At the DFT-PBE level, Al1 Ga1 O4 Zn1 (R3m, #160) (+3% axial strain along [112̄0] at fixed cross-section) shows a mean distance to the nearest neighbour of 1.960 Å, a shortest distance from Al to its first shell of neighbours of 2.017 Å and a longest distance from Al to its first shell of neighbours of 2.096 Å.
At the DFT-PBEsol level, an ultrathin sheet of Ge1 Te1 shows a mean distance to the nearest neighbour of 2.698 Å, a height between the outermost atoms of 3.036 Å, a lattice constant a of 4.167 Å, a lattice constant b of 4.223 Å and a mean distance from the Te site to its 3 nearest neighbours of 2.809 Å.
According to PBE+D3(BJ), Br2 Mg1 (P3̄m1, #164) (at the lattice parameters of MgCl₂) has a mean distance to the nearest neighbour of 2.590 Å and a mean distance from the Br site to its 3 nearest neighbours of 2.590 Å.
According to DFT-PBE, Cu1 F4 K2 (C2/m, #12) (at the lattice parameters of K₂AgF₄) has a mean distance to the nearest neighbour of 2.262 Å and a mean distance from the Cu site to its 2 nearest neighbours of 1.884 Å.